DFT results

A vacancy on the Ge sublattice (V_Ge) in zinc-blende Si0.5Ge0.5 (an ordered alloy, charge -3, spin 1/2, about C2v symmetry, nucleus: Si with 3 Ge at 2.44 to 2.46 Å, 3.1 Å from the atom with the most spin, mean of 2 alike) was studied in HSE06 (remark: a lower, rearranged state exists; the state is in doubt; rough, as it's sensitive to the k-mesh; the isotropic part lacks core polarization), where its isotropic part of the ²⁹Si hyperfine tensor equals 26.5 MHz and its b(²⁹Si) (A∥ = a + 2b) equals 0.23 MHz.

the gas-phase reaction TaI5 + H2 → TaHI4 + HI was studied in PBE0-D3(BJ) (remark: not checked against measurements), where its molar enthalpy of reaction, Δ_rH_m, at 298 K equals 90.4 kJ/mol and its reaction entropy at 298 K and 1 bar equals 40 J/(mol K).

Mn on Al's site in B2 NiAl (Pm-3m) was studied in PBEsol (remark: not checked against measurements), where its relaxation volume equals -0.2 Å³, its m_loc (solute) equals 3.2 μ_B, its change in total magnetic moment due to the defect equals 4.0 μ_B, its rate of change of formation energy with (001) in-plane biaxial tensile strain equals 1 meV/% and its dE_f/dε (uniaxial stress ∥ [100], tensile ε > 0) equals 0 meV/%.

Within RPBE//rev-vdW-DF2, Al(CH3CH(CH2)CH3)3Cl* → Al(CH3CH(CH2)CH3)2Cl* + CH3CH(CH2)CH3* on the Al/Ir-terminated IrAl(110) surface (remark: a bond is so stretched that an adsorbate may be little more than its pieces; the path may not begin at the reactant's pose; DFT didn't follow the whole path) is found to have an activation energy (Ea) relative to the adsorbed reactant state of 0.30 eV.

the reaction H2O* + Cl* → HCl* + OH* on Al-terminated Al3Ti(110) was studied in harmonic transition-state theory on RPBE//rev-vdW-DF2 (remark: a lower minimum lies just before the saddle), where its log10 of the forward rate constant in s⁻¹ at 200 °C, per site at unit coverages equals 6.5, its log10 of the forward rate constant in s⁻¹ at 300 °C, per site at unit coverages equals 7.4 and its log10 of the forward rate constant in s⁻¹ at 400 °C, per site at unit coverages equals 8.0.

the reaction Al(CH3CH(CH2)CH3)(dmap)* → Al(CH3CH(CH2)CH3)* + dmap* on Al-terminated θ-CuAl2(001) (dmap: 1-dimethylamino-2-propoxide) was studied in RPBE//rev-vdW-DF2 (remark: this method puts whole depositions too far uphill), where its ΔE of reaction with adsorbates at infinite separation equals 0.22 eV.

Within PBEsol, La- and Ta-codoped o-Hf0.5Zr0.5O2 (Pca2₁), La at 6.25% and Ta at 6.25% of the cation sublattice ((001) film at -2% biaxial strain, one quasi-random Hf14Zr14La2Ta2O64 cell, single domain, axis 1 the long one and 3 along the polarization as counted from fluorite) (remark: not checked against measurements) is found to have a piezoelectric constant e33 of -0.96 C/m², a piezoelectric constant e31 of -0.88 C/m², a piezoelectric constant e32 of -1.44 C/m², a piezoelectric constant e15 of -0.01 C/m² and a piezoelectric constant e24 of 0.95 C/m².

Within r²SCAN, Mo (Im-3m) (in shear on (123) along [-1-11], other stresses relaxed) is found to have a bond length d of the most stretched Mo–Mo pair at a shear strain of 17.5% of 3.410 angstrom, a bond length d of the most stretched Mo–Mo pair at a shear strain of 19.2% of 3.440 angstrom and a bond length d of the most stretched Mo–Mo pair at a shear strain of 21% of 3.470 angstrom.

The reaction P=O + HF → P(F)-OH of one molecule with one P=O bond in BPSG (Si28B6P4O75 model, Si:B:P = 14:3:2) (at one 1.45 Å bond picked as typical, with the attacked P bonded to O at 1.45, O at 1.57, O at 1.57 and O at 1.58 Å, and the double bond's O to P at 1.45 Å, the 2nd of 2 such, in the product) was studied in r²SCAN+rVV10 (remark: the glass is a bond-switching model), where its distance from the attacked P to the double bond's O equals 1.59 Å, its internuclear distance r between the attacked phosphorus and the fluorine of the attacking molecule equals 1.66 angstrom, its distance between the attacking molecule's fluorine and the transferring hydrogen equals 2.06 angstrom and its distance from the double bond's O to the transferred H equals 0.97 Å.

Within rev-vdW-DF2, Sn_6 cluster on graphene (lowest form found, unreacted with the surface) (remark: the same calculation in r2SCAN+rVV10 missed its lab check; the program warned about an electronic state) is found to have a cluster binding energy per atom with respect to atoms in vacuum (> 0 if bound) of 2.75 eV.

Within PBE0-D3(BJ)//ωB97X-D3(BJ), the gas-phase ion-pair dissociation e⁻ + TaHCl3 → TaHCl2⁺ + Cl⁻ + e⁻ (remark: not checked against measurements) is found to have a thermochemical threshold Eth(0 K) of 8.87 eV.

the gas-phase reaction Zr(NiPr2)(OMe)3 → Zr(NHiPr)(OMe)3 + propene was studied in transition-state theory on ωB97M(2)//PBE0-D3(BJ) (remark: not checked against measurements), where its log10 of the HPL rate constant k∞ in s⁻¹ at 200 °C equals -18.0, its log10 of the HPL rate constant k∞ in s⁻¹ at 300 °C equals -12.6 and its log10 of the HPL rate constant k∞ in s⁻¹ at 400 °C equals -8.8.

The reaction SiH2Cl2(g) → SiH2Cl* + Cl* (dissociative adsorption) at two neighbouring top atoms (bare C and bare C) on otherwise H-passivated 4H-SiC(000-1) (0.98 nm² cell) was studied in r²SCAN+rVV10 (remark: its electronic state is in doubt), where its Bader partial charge of the reacting silicon atom at the transition state equals 2.80 e and its Bader partial charge of the reacting chlorine atom at the transition state equals -0.72 e.

Within r²SCAN + T-matrix and Boltzmann transport, a substitutional P impurity at the Al site (P_Al) in zinc-blende aluminum antimonide (neutral, 1e20 defects/cm³) (remark: this method missed its lab check) is found to have a phonon thermal conductivity kph at room temperature for a Casimir length of 20 nm of 4.34 W/mK, a phonon thermal conductivity kph at room temperature for a Casimir length of 100 nm of 8.35 W/mK and a phonon thermal conductivity kph at room temperature for a Casimir length of 1000 nm of 13.3 W/mK.

dissociative electron capture by gaseous MoF2Cl3 to give MoF2Cl2⁻ and atomic chlorine was studied in CCSD(T)//ωB97X-D3(BJ) (remark: not checked against measurements; a large triples correction), where its thermochemical threshold Eth(0 K) equals -0.37 eV.

gaseous Ca(OH)⁻ (singlet, anion of: hydroxocalcium) was studied in ωB97X-D3(BJ), where its harmonic vibrational wavenumber (mode 1 of 4, in increasing order) equals 252 cm-1, its harmonic vibrational wavenumber (mode 2 of 4, in increasing order) equals 265 cm-1, its harmonic vibrational wavenumber (mode 3 of 4, in increasing order) equals 538 cm-1 and its harmonic vibrational wavenumber (mode 4 of 4, in increasing order) equals 4001 cm-1.

rock salt Al0.83Sc0.17N with Lu on 2.08% of the cation sites (stress-free, one quasi-random Al39Sc8LuN48 cell) was studied in LDA (remark: not checked against measurements), where its a lattice parameter equals 4.116 angstrom.

Within ωB97M(2)//PBE0-D3(BJ), the gas-phase reaction SnH2(NMe3) → SnH2 + NMe3 (remark: not checked against measurements) is found to have a reaction enthalpy for bond cleavage at 298 K of 107.2 kJ/mol.

Within HSE06 (relaxed in HSE06), the interstitial O2 molecule in InGaZnO4 (amorphous, 270 K/ps cooling) (at a site beside a void where it rests at charge 0 as a triplet O2 molecule, with O bonded to no metal, and O bonded to In at 2.59 Å) (remark: a learned potential made the glass; not checked against measurements, and a related check on crystals missed; one site in one model) is found to have a trap depth Ec − Et (0/2-) of 0.59 eV, a trap depth Ec − Et (0/-) of 1.06 eV and a trap depth Ec − Et (-/2-) of 0.13 eV.

Mg on Al's site in alpha-Al2O3 (R-3c) (charge +1, spin 1, about C1 symmetry, nucleus: O with 3 Al at 1.84 to 1.92 Å and 1 Mg at 1.96 Å, 4.25 Å from the atom with the most spin) was studied in HSE06, where its ¹⁷O HFC principal value Aii (lowest in magnitude) equals 2.12 MHz, its principal component of A(¹⁷O) with the second-largest magnitude equals 2.22 MHz, its oxygen-17 hyperfine interaction tensor eigenvalue farthest from zero equals -20.4 MHz and its core correction A1c to the ¹⁷O Fermi-contact hyperfine coupling equals 6.12 MHz.

Within harmonic transition-state theory on r²SCAN+rVV10//rev-vdW-DF2, the reaction CH2CHCH2* → CH2CH* + CH2* on Si-terminated PtSi(011) (axes b < a < c) (remark: the same calculation in rev-vdW-DF2 missed its lab check on barriers) is found to have a log10(k1/s⁻¹), forward step, T = 200 °C of -6.9, a log10(k1/s⁻¹), forward step, T = 300 °C of -3.2, a log10(k1/s⁻¹), forward step, T = 400 °C of -0.6 and a lg(k_rev/s⁻¹) at 300 °C, site-normalised, unit coverages of 2.5.

Within harmonic transition-state theory on rev-vdW-DF2, dissociation of adsorbed SiClF2 into SiClF* and F* on Si-terminated CoSi2(111) (remark: this method missed its lab check on barriers) is found to have a log10(k1/s⁻¹), forward step, T = 200 °C of 6.4, a log10(k1/s⁻¹), forward step, T = 300 °C of 7.5, a log10(k1/s⁻¹), forward step, T = 400 °C of 8.3 and a lg(k_rev/s⁻¹) at 300 °C, site-normalised, unit coverages of 11.1.

An N atom (in NH; bonded to H, and to 3 Ru of the surface) of the adsorbed product of the step NH2* → NH* + H* (earlier: NH2 is adsorbed alone) on uncovered (0001) face of ruthenium (coverage 0.99 per nm²) was studied in RPBE ΔSCF on r²SCAN+rVV10 geometries (remark: the product may have lower forms), where its N 1s core-level binding energy (CLBE, Fermi-level reference, aligned to one measured peak) equals 397.70 eV.

the gas-phase dissociation CoCp(CO)(NH3) → Co(CO)(NH3) + Cp was studied in B2GP-PLYP-D3(BJ)//ωB97X-D3(BJ) (remark: not checked against measurements; the double hybrid and the other functionals disagree; a ground state's spin is unsure; spin-contaminated), where its D_0 equals 1.95 eV.

Within transition-state theory on PBEsol, a lone rhodium adatom at a B step on Rh(111) whose edge has zinc in every second site (remark: the same calculation in r2SCAN+rVV10 missed its lab check on barriers; the adatom is metastable, as it's lower once it enters or rearranges the surface; the added element's arrangement is assumed) is found to have a step-down hop rate per path at 25 °C of 1.3e-05 s⁻¹, a step-down hop rate per path at 100 °C of 0.036 s⁻¹, a step-down hop rate per path at 250 °C of 310 s⁻¹ and a step-down hop rate per path at 400 °C of 46000 s⁻¹.

SiCl4 on hydroxylated α-quartz SiO2(0001) with 9.7 geminal (Q2) silanols per nm² (coverage 0.70 per nm², intact) was studied in ωB97M-V//r²SCAN+rVV10 (remark: the same calculation in r2SCAN+rVV10 missed its lab check), where its adsorption energy (negative if bound) equals -0.40 eV.

Within r²SCAN+rVV10//rev-vdW-DF2, the NiCl2* + SiI3* → NiCl* + SiClI3* step on the (111) surface of NiSi2 with Si termination (remark: this method puts whole depositions too far uphill) is found to have a ΔE of reaction with adsorbates at infinite separation of 0.22 eV.

Within LC-ωPBE-D3(BJ)/SMD//B3LYP-D4, OH⁻-induced splitting of Ga(OH)2(H2O)-PH2 (GaP model cluster) at its Ga–P bond under aqueous conditions (2 further explicit waters, etchant at 1 mol/L, hydrolysis) (remark: this method missed its lab check; the change with temperature is unreliable; the metal has fewer neighbors than in many solids, so may react far more easily than its film; the metal may hold too few waters; ωB97M-V's barriers on metals are below measured ones) is found to have a log10 of the Eyring rate constant per bond (s⁻¹) at 80 °C and 1 M etchant of -1.9.

Ga–P bond oxidation in GaCl2(H2O)-PH2 (GaP cluster model) by aqueous H2O2 (3 further explicit waters, etchant at 1 mol/L, multistep oxidation) was studied in LC-ωPBE-D3(BJ)/SMD//B3LYP-D4 (remark: this method missed its lab check; in ωB97M-V/SMD it lies below a neighboring minimum, so is no barrier from that side; includes the metal's uptake of water; the metal may hold too few waters), where its Gibbs energy ΔG of transition state 2 (transfer of hydrogen) relative to the infinitely separated reactants at 25 °C equals -335.7 kJ/mol.

Within r²SCAN, a N–N defect pair (N_i–N_i) in monoclinic hafnium oxide (P21/c) (in its lowest form at each charge) (remark: not checked against measurements) is found to have a minimum principal component of the elastic dipole tensor for q = 0 (positive = expansive) of 10.1 eV, a middle principal value of the elastic dipole tensor Pij at q = 0 (positive = expands the crystal) of 14.6 eV and a largest eigenvalue of the defect force-dipole tensor at charge 0 (positive when the defect expands the lattice) of 18.8 eV.

The reaction Si-O + H2O → Si-OH + H-O of one molecule with one Si-O bond in Zn2SiO4 (amorphous) (at one 1.6 Å bond picked for a low transition state, with the attacked Si bonded to 4 O, and the leaving O to 1 Si and 1 Zn at an angle of 109° to the bond) was studied in PBE0-D3(BJ) on r²SCAN+rVV10 geometries (remark: barely checked against measurements; a learned potential made the glass; other bonds change too; probably about 0.2 eV too low, to judge by coupled cluster on molecules; the search is unsure in glasses with a metal; the highest of 2 saddles), where its E(TS) − E(free molecule) − E(empty glass) equals -0.22 eV.

Within scalar-relativistic ωB97M-V, the S + Ga system (two neutral atoms in free space) (lowest electronic state found, head-on collision, by centre-of-mass energy) (remark: not checked against measurements) is found to have a minimum internuclear distance at a collision energy of 1 eV of 1.589 angstrom, a minimum internuclear distance at a collision energy of 3 eV of 1.528 angstrom, a minimum internuclear distance at a collision energy of 10 eV of 1.390 angstrom, a minimum internuclear distance at a collision energy of 30 eV of 1.192 angstrom, a minimum internuclear distance at a collision energy of 100 eV of 0.923 angstrom and a minimum internuclear distance at a collision energy of 300 eV of 0.701 angstrom.